{"compound": "Ag2MnGeTe4", "space_group": "I-42m", "method": "PBE", "remark": "not the ground state; doubtful: it includes the strain energy of another functional's geometry", "formation energy [eV atom⁻¹]": 0.10}
{"compound": "Cd3SSeTe", "space_group": "P3m1", "method": "LDA", "formation energy [eV atom⁻¹]": -0.47}
{"compound": "MgO6Zn5", "space_group": "Cm", "method": "LDA", "remark": "doubtful: it includes the strain energy of another functional's geometry", "formation energy [eV atom⁻¹]": -1.86}
{"compound": "MgSiN2", "space_group": "P-6m2", "method": "PET-OMat-S (machine-learned potential)", "formation energy [eV atom⁻¹]": -0.53}
{"compound": "C3Nb2Ta", "space_group": "C2/m", "system": "C2/m configuration, 39% heteroatomic pairs", "method": "PBEsol", "formation energy [eV atom⁻¹]": -0.55}
{"compound": "NbSi4Ti3", "space_group": "Pmmm", "method": "PET-OMAD-S (machine-learned potential)", "formation energy [eV atom⁻¹]": -0.57}
{"compound": "AlNa2O4V", "space_group": "C2/m", "system": "FM spin arrangement", "method": "revPBE", "remark": "doubtful: it includes the strain energy of another functional's geometry", "formation energy [eV atom⁻¹]": -2.12}
{"compound": "ordered In0.5Ga0.5AlSe3", "space_group": "R3", "method": "PBEsol", "formation energy [eV atom⁻¹]": -0.62}
{"compound": "Al2GeSiO7", "space_group": "Cm", "method": "PBE", "remark": "doubtful: it includes the strain energy of another functional's geometry", "formation energy [eV atom⁻¹]": -2.54}
{"compound": "PbAl2HfO6", "space_group": "I-42m", "method": "r2SCAN", "formation energy [eV atom⁻¹]": -2.86}
{"compound": "PtRuS4", "space_group": "Cmmm", "method": "PBEsol", "formation energy [eV atom⁻¹]": -0.21}
{"compound": "ordered Ga0.8Al0.2P", "space_group": "I-4", "method": "PBE", "remark": "doubtful: it includes the strain energy of another functional's geometry", "formation energy [eV atom⁻¹]": -0.49}
{"compound": "ordered IrNiGe0.5Si0.5", "space_group": "P3m1", "method": "PET-OMat-S (machine-learned potential)", "formation energy [eV atom⁻¹]": -0.29}
{"compound": "HgNiZn2", "space_group": "P4/mmm", "method": "PET-OMat-S (machine-learned potential)", "formation energy [eV atom⁻¹]": -0.03}
{"compound": "ordered ZnSe0.2Te0.8", "space_group": "Imm2", "method": "PBE", "remark": "doubtful: it includes the strain energy of another functional's geometry", "formation energy [eV atom⁻¹]": -0.50}
{"compound": "Hg3Pb2Te5", "space_group": "I-4m2", "method": "PET-MAD-S 1.6 (machine-learned potential)", "formation energy [eV atom⁻¹]": -0.23}